First-principles data

| compound | space group | theory | formation energy from the elements [eV/atom] |
|---|---|---|---|
| MoFeO₃ | P6₃/mmc | r2SCAN+U | -1.8 |
| Ga2C4N4(N2)(CN2)2 | Cmcm | r2SCAN+rVV10 | 0.0 |